First-principles data

When Ag3PO4 (space group Pmn21, no. 31) is calculated with r2SCAN, the mean electronic permittivity is 4.03. Experiment gives CdS (P63mc) an electronic permittivity of 5.4 (wurtzite). When hexagonal CdS is calculated with r²SCAN+rVV10 and r²SCAN, the mean electronic permittivity is 5.39. When chalcopyrite CuBSe2 (space group I-42d) is calculated with r2SCAN, the mean electronic permittivity is 8.85. When Bi2OSF2 (space group Pmc21, no. 26) is calculated with r²SCAN+rVV10 and r²SCAN, the mean electronic permittivity is 5.89. When C6H8NNaO5 (space group Ima2, no. 46) is calculated with r²SCAN+rVV10 and r²SCAN, the mean electronic permittivity is 2.61. We ran r2SCAN on Ga2CuAsS2 (space group I-4m2, no. 119) and found that its mean electronic permittivity is 9.41. When Ga4GeSb2Se (space group I-42m, no. 121) is calculated with r²SCAN+rVV10 and r²SCAN, the mean electronic permittivity is 14.43. We ran r²SCAN+rVV10 and r²SCAN on HgAg2SiTe3Se (space group Cm, no. 8) and found that its mean electronic permittivity is 10.43.